DFT results

[r²SCAN+rVV10] zircon-type ytterbium phosphate: binding energy per atom relative to free atoms = 6.01 eV/atom